Calculations on AuGaTe (P21/c) with r2SCAN+rVV10 yield an E_hull of 34 meV atom⁻¹, a cohesive energy per atom of 3.36 eV/atom, a mass per unit volume of 8.74 g/cm3 and a SOC-corrected formation energy of -0.241 eV/atom.

Calculations on scheelite-type CaZnF4 with r2SCAN shifted to the HSE06 gap yield a n(0) of 1.47, a high-frequency dielectric constant of 2.17, an optical constant n at 589 nm of 1.48, an optical birefringence (λ → ∞) of 0.006, a birefringence value (Δn) at λ = 589 nm of 0.007 and an Abbe number of 97. Measurements on it find a refractive index of 1.455 (at 589 nm, along c).

Calculations on MoCr4Ru (F-43m) with DFT-r2SCAN yield a nearest-neighbour spacing d(Cr–Cr) of 2.34 Å, a distance between the nearest molybdenum and chromium atoms of 2.77 Å and a distance between the nearest chromium and ruthenium atoms of 2.78 Å.

Calculations on La2AgInS5 (Cmc21) with DFT-r2SCAN yield a mean Ag Bader volume of 18.8 Å³, a mean La Bader volume of 20.9 Å³, a mean In Bader volume of 15.7 Å³ and a mean S Bader volume of 25.6 Å³.

With r2SCAN shifted to the HSE06 gap, we obtain for Eu2ScSbO6 (Fm-3m) an E_onset (direct absorption, α = 10/μm) of 3.61 eV, an α at 589 nm (direct transitions only) of 0.00 per μm and a photovoltaic efficiency limit of a 0.5 μm film from direct optical transitions of 2.5 %.

With DFT-r2SCAN, we obtain for PbBiO2At (I4mm) a mean Pb Bader volume of 24.0 Å³, a mean Bi Bader volume of 20.9 Å³, a mean O Bader volume of 13.9 Å³ and a mean At Bader volume of 44.5 Å³.

With r2SCAN+U+rVV10, we obtain for CsCrVI6 (P312) an average electron effective mass of 7.80 m0.

With r2SCAN+rVV10, we obtain for Ba3Pd4Sb4 (C2/m) a Drude plasma frequency of 2.95 eV, a Fermi-surface rms average of vF of 4.49 ×10⁵ m/s, an electrical resistivity times electron MFP of 26.4 ×10⁻¹⁶ Ω m², a lowest Drude plasma frequency of 2.01 eV, a plasma frequency along the direction where it is highest of 3.61 eV and a ρ × λ (best axis) of 19.1 ×10⁻¹⁶ Ω m².

Calculations on CoNi (R-3m) with DFT-r2SCAN yield an interband imaginary permittivity ε″ at 0.5 eV of 82, an interband imaginary permittivity ε″ at 0.75 eV of 52, an interband imaginary permittivity ε″ at 1 eV of 34, an interband imaginary permittivity ε″ at 1.25 eV of 29, an interband imaginary permittivity ε″ at 1.5 eV of 24 and an interband imaginary permittivity ε″ at 2 eV of 20.

With DFT-r2SCAN, we obtain for MgCd2S3 (Imm2) a principal component of the electric field gradient at the magnesium site of 0.184 ×10²¹ V/m², an EFG asymmetry (Mg) of 0.54, an abs(CQ) for Mg of 0.885 MHz, a highest zero-field quadrupole resonance frequency of the Mg nuclei of 0.252 MHz, a principal component of the electric field gradient at the cadmium site of -0.47 ×10²¹ V/m² and an EFG asymmetry (Cd) of 0.51.

Calculations on Ir2NbSi (Cmcm) with DFT-r2SCAN yield a worst-axis ρ0λ of 22.0 ×10⁻¹⁶ Ω m².

Calculations on Mn2Fe2NiIrGa2 (P-4m2) with DFT-r2SCAN yield a Fermi-level DOS including spin-orbit effects of 0.62 per eV per atom.

Calculations on In3Te2Se2 (C2/m) with r2SCAN+rVV10 yield a C_abs/V of a small sphere in water (400–700 nm) of 8.8 μm²/μm³ and a C_abs/V of a small sphere in water (700–1350 nm) of 8.0 μm²/μm³.

With DFT-r2SCAN, we obtain for Ca2Mg3Ir2 (C2/m) a reflectivity (450 nm) of 49 %, a reflectivity (550 nm) of 54 %, a reflectivity (633 nm) of 59 % and a reflectivity (650 nm) of 60 %.

With r2SCAN+rVV10, we obtain for Ba5WN5 (C2/m) an average electron effective mass of 2.10 m0.

Calculations on La4Ag3Au (Pmm2) with DFT-r2SCAN yield a 5d-projected local density of states at the Fermi level per eV per lanthanum atom of 1.00, a 4f-projected local density of states at the Fermi level per eV per lanthanum atom of 0.10, a 4d-projected local density of states at the Fermi level per eV per silver atom of 0.038 and a 5d-projected local density of states at the Fermi level per eV per gold atom of 0.048.